Simulation summary

r2SCAN+rVV10 gives EtNH2 adsorbed on Si(100)-(2×1), with one Cl on each dimer atom (not dissociated, surface concentration 0.85E14 cm-2) a shortest interfacial N-Si bond, adsorbate N to substrate Si of 1.95 Å, a minimum H-bond length, adsorbate N-H···Cl (H···acceptor distance) of 2.47 Å, a largest change in carbon-nitrogen bond length on adsorption of 0.034 Å, a largest change in carbon-hydrogen bond length on adsorption of -0.013 Å and a largest change in nitrogen-hydrogen bond length on adsorption of 0.010 Å.